According to r2SCAN+rVV10 with HSE06 band edges, the magnesium vacancy in ordered MgTe0.5Se0.5 in Cm, no. 8 (on the 2a site, fractional coordinates 0.23, 0, 0.74) has an emission bandwidth at room temperature for electron capture by a center of charge -1 of 0.35 eV.
At the r2SCAN with HSE06 band edges level, Tb on Hf's site in HfGeO4 in I41/a shows an emission bandwidth at room temperature for electron capture by a center of charge 0 of 0.73 eV.
According to r2SCAN+rVV10 with HSE06 band edges, a chlorine self-interstitial in ScLiCs2Cl6 in R-3m, no. 166 has an emission bandwidth at room temperature for electron capture by a center of charge 0 of 0.66 eV.
According to r2SCAN with HSE06 band edges, magnesium substituting for yttrium in ZnY2O4 in C2/m, no. 12 (site multiplicity 4, Wyckoff letter i, coordinates 0.11, 0, 0.45) has an emission bandwidth at room temperature for electron capture by a center of charge 0 of 0.76 eV.
At the r2SCAN with HSE06 band edges level, lithium substituting for zinc in BaZnBO3F in P-6, no. 174 (remark: further charges may be stable) shows an emission bandwidth at room temperature for electron capture by a center of charge 0 of 0.82 eV.
At the r2SCAN with HSE06 band edges level, the nitrogen vacancy in SrSi7N10 in Pc, no. 7 (on the 2a site, fractional coordinates 0.63, 0.13, 0.3) (remark: further charges may be stable) shows an emission FWHM at room temperature for hole capture in charge state 0 of 0.70 eV.
At the r2SCAN with HSE06 band edges level, the selenium vacancy in Zn2Sr2O2SeS in P3m1, no. 156 shows an emission FWHM at room temperature for hole capture in charge state +1 of 0.57 eV.
According to r2SCAN with HSE06 band edges, interstitial O in Sc2Mo3O12 in Pbcn (remark: further charges may be stable) has an emission FWHM at room temperature for hole capture in charge state -2 of 0.72 eV.